When BaSrBiI (#160) (temperature: 900, bands: hse06, carriers: electrons, doping: 19) is calculated with AMSET without the carriers' screening of phonons (r2SCAN's bands fitted to HSE06's, with spin-orbit coupling), the AMSET thermopower at n = 10¹⁹ cm⁻³ and T = 900 K is -440 μV K⁻¹, the maximum n-type power factor at 900 K (AMSET) is 14.2 μW/(cm K²), the peak n-type thermoelectric power factor S²σ at 900 K along the most favorable axis, from AMSET is 14.2 μW/(cm K²), the AMSET n-type PF_best/PF_worst at 900 K and the optimal doping for the best axis is 1.0 and the peak dimensionless figure of merit for electron carriers at 900 K with an assumed phonon thermal conductivity κph is 0.74.
We ran AMSET without the carriers' screening of phonons (r2SCAN's bands fitted to HSE06's, with spin-orbit coupling) on AgCuSc₂Te₄ (#156) (temperature: 900, bands: hse06, carriers: electrons, doping: 19) and found that its AMSET thermopower at n = 10¹⁹ cm⁻³ and T = 900 K is -451 μV K⁻¹, its maximum n-type power factor at 900 K (AMSET) is 35.1 μW/(cm K²), its peak n-type thermoelectric power factor S²σ at 900 K along the most favorable axis, from AMSET is 52.4 μW/(cm K²), its AMSET n-type PF_best/PF_worst at 900 K and the optimal doping for the best axis is 78.3 and its peak dimensionless figure of merit for electron carriers at 900 K with an assumed phonon thermal conductivity κph is 1.55.
When AsTe2 (P21/c) (temperature: 900, bands: hse06, carriers: electrons, doping: 19) is calculated with AMSET without the carriers' screening of phonons (r2SCAN's bands fitted to HSE06's, with spin-orbit coupling), the AMSET thermopower at n = 10¹⁹ cm⁻³ and T = 900 K is -480 μV K⁻¹, the maximum n-type power factor at 900 K (AMSET) is 15.8 μW/(cm K²), the peak n-type thermoelectric power factor S²σ at 900 K along the most favorable axis, from AMSET is 20.9 μW/(cm K²), the AMSET n-type PF_best/PF_worst at 900 K and the optimal doping for the best axis is 2.1 and the peak dimensionless figure of merit for electron carriers at 900 K with an assumed phonon thermal conductivity κph is 1.06.
We ran AMSET without the carriers' screening of phonons (r2SCAN's bands fitted to HSE06's, with spin-orbit coupling) on SrPb3Se4 (Pm-3m) (temperature: 900, bands: hse06, carriers: electrons, doping: 19) and found that its AMSET thermopower at n = 10¹⁹ cm⁻³ and T = 900 K is -224 μV K⁻¹, its maximum n-type power factor at 900 K (AMSET) is 9.2 μW/(cm K²), its peak n-type thermoelectric power factor S²σ at 900 K along the most favorable axis, from AMSET is 9.2 μW/(cm K²), its AMSET n-type PF_best/PF_worst at 900 K and the optimal doping for the best axis is 1.0 and its peak dimensionless figure of merit for electron carriers at 900 K with an assumed phonon thermal conductivity κph is 0.47.
When CdTe₂ (#205) (temperature: 900, bands: hse06, carriers: electrons, doping: 19) is calculated with AMSET without the carriers' screening of phonons (r2SCAN's bands fitted to HSE06's, with spin-orbit coupling), the AMSET thermopower at n = 10¹⁹ cm⁻³ and T = 900 K is -467 μV K⁻¹, the maximum n-type power factor at 900 K (AMSET) is 16.1 μW/(cm K²), the peak n-type thermoelectric power factor S²σ at 900 K along the most favorable axis, from AMSET is 16.1 μW/(cm K²), the AMSET n-type PF_best/PF_worst at 900 K and the optimal doping for the best axis is 1.0 and the peak dimensionless figure of merit for electron carriers at 900 K with an assumed phonon thermal conductivity κph is 1.05.
We ran AMSET without the carriers' screening of phonons (r2SCAN's bands fitted to HSE06's, with spin-orbit coupling) on KBaBiUO₇ (#74) (temperature: 900, bands: hse06, carriers: electrons, doping: 19) and found that its AMSET thermopower at n = 10¹⁹ cm⁻³ and T = 900 K is -613 μV K⁻¹, its maximum n-type power factor at 900 K (AMSET) is 7.5 μW/(cm K²), its peak n-type thermoelectric power factor S²σ at 900 K along the most favorable axis, from AMSET is 22.0 μW/(cm K²), its AMSET n-type PF_best/PF_worst at 900 K and the optimal doping for the best axis is 104.4 and its peak dimensionless figure of merit for electron carriers at 900 K with an assumed phonon thermal conductivity κph is 0.53.
When RbCuHfS₃ (#63) (temperature: 900, bands: hse06, carriers: electrons, doping: 19) is calculated with AMSET without the carriers' screening of phonons (r2SCAN's bands fitted to HSE06's, with spin-orbit coupling), the AMSET thermopower at n = 10¹⁹ cm⁻³ and T = 900 K is -519 μV K⁻¹, the maximum n-type power factor at 900 K (AMSET) is 8.0 μW/(cm K²), the peak n-type thermoelectric power factor S²σ at 900 K along the most favorable axis, from AMSET is 23.4 μW/(cm K²), the AMSET n-type PF_best/PF_worst at 900 K and the optimal doping for the best axis is 888.3 and the peak dimensionless figure of merit for electron carriers at 900 K with an assumed phonon thermal conductivity κph is 0.52.
When KMo₂O₄ (#1) (temperature: 900, bands: hse06, carriers: electrons, doping: 19) is calculated with AMSET without the carriers' screening of phonons (r2SCAN's bands fitted to HSE06's, with spin-orbit coupling), the AMSET thermopower at n = 10¹⁹ cm⁻³ and T = 900 K is -455 μV K⁻¹, the maximum n-type power factor at 900 K (AMSET) is 9.6 μW/(cm K²), the peak n-type thermoelectric power factor S²σ at 900 K along the most favorable axis, from AMSET is 28.7 μW/(cm K²), the AMSET n-type PF_best/PF_worst at 900 K and the optimal doping for the best axis is 1000 and the peak dimensionless figure of merit for electron carriers at 900 K with an assumed phonon thermal conductivity κph is 0.71.
We ran AMSET without the carriers' screening of phonons (r2SCAN's bands fitted to HSE06's, with spin-orbit coupling) on HgS (C2/c) (temperature: 900, bands: hse06, carriers: electrons, doping: 19) and found that its AMSET thermopower at n = 10¹⁹ cm⁻³ and T = 900 K is -412 μV K⁻¹, its maximum n-type power factor at 900 K (AMSET) is 11.6 μW/(cm K²), its peak n-type thermoelectric power factor S²σ at 900 K along the most favorable axis, from AMSET is 17.6 μW/(cm K²), its AMSET n-type PF_best/PF_worst at 900 K and the optimal doping for the best axis is 2.7 and its peak dimensionless figure of merit for electron carriers at 900 K with an assumed phonon thermal conductivity κph is 0.57.
When CuBeGaSe₃ (#8) is calculated with AMSET without the carriers' screening of phonons (r2SCAN's bands fitted to HSE06's, with spin-orbit coupling), the AMSET thermopower at n = 10¹⁹ cm⁻³ and T = 900 K is -291 μV K⁻¹ and the inverse electron lifetime due to polar phonons in the impurity-free crystal at 900 K is 79.5 per ps.
We ran AMSET without the carriers' screening of phonons (r2SCAN's bands fitted to HSE06's, with spin-orbit coupling) on ordered Mg₀.₁₂₅Cd₀.₈₇₅Te₂ (#2) (temperature: 900, bands: hse06, carriers: electrons, doping: 19) and found that its AMSET thermopower at n = 10¹⁹ cm⁻³ and T = 900 K is -464 μV K⁻¹, its maximum n-type power factor at 900 K (AMSET) is 13.6 μW/(cm K²), its peak n-type thermoelectric power factor S²σ at 900 K along the most favorable axis, from AMSET is 15.4 μW/(cm K²), its AMSET n-type PF_best/PF_worst at 900 K and the optimal doping for the best axis is 1.2 and its peak dimensionless figure of merit for electron carriers at 900 K with an assumed phonon thermal conductivity κph is 0.97.